Computed values

Formula; Space group; Functional; Formation enthalpy [eV/atom]
orthorhombic Zn2Mg5Ca; Immm; HSE06; -0.1